Simulation summary

HfO2 (amorphous, bare surface), C atom (bonded to 3 H and C) of intact adsorbed EtOH, adsorbed at an areal density of 0.84/nm²
functional: r2SCAN ΔSCF on r2SCAN+rVV10 geometries
remark: its lab check passed, but had no case like this; one small patch, and a learned potential made the glass; at best metastable, as a reacted form is lower
C 1s core ionization energy (relative to the vacuum level of the surface with no adsorbate, calibrated using one experimental peak): 290.60 eV